- SiCl₄ on an initially clean, non-crystalline InGaZnO₄ surface, coverage 0.86 per nm², reacted: split into SiCl3 (on O and Zn) and Cl (on Ga), 1 Si-Cl bond opened: HSE06-D3//r2SCAN+rVV10 (remark: not checked against measurements; one small patch, and a learned potential made the glass; other products may be lower) reactive adsorption energy from the gas (negative if exothermic) -3.27 eV
- an O vacancy in amorphous In-Ga-Zn oxide (In:Ga:Zn = 4:2:3), 168-atom sample no. 1: HSE06 (relaxed in HSE06) + transition-state theory with r2SCAN prefactors (remark: a learned potential made the glass; not checked against measurements) activation energy of the defect's diffusivity (charge +2, 100 to 400 °C) 1.55 eV, log10 of the diffusivity's Arrhenius prefactor in cm²/s (charge +2, 100 to 400 °C) -0.5